Simulation summary

formula; symmetry; case; method; distance from the Ir atom to its nearest neighbour, Te (charge 0) [Å]; displacement of the Ir atom from the lattice site (charge 0) [Å]
BiSbTe3; P2/m; Ir on Bi's site, an ordered alloy; r²SCAN+rVV10; 2.70; 0.29